Formula & Space group & Case & Method & Result \\
\hline
GaCu$_2$ScO$_4$ & P$\bar{3}$m1 & - & DFT-PBEsol & lowest q = 0 optical phonon frequency ν$_{opt}$ (minus sign if imaginary) 42.95 cm⁻¹; mean electronic dielectric constant ε$_∞$ 6.064; polarization-averaged long-wavelength refractive index 2.463 \\
InCaRbP$_2$ & P$\bar{4}$m2 & under biaxial strain of +1.2% in the (001) plane & DFT-PBEsol & lowest q = 0 optical phonon frequency ν$_{opt}$ (minus sign if imaginary) 45.52 cm⁻¹ \\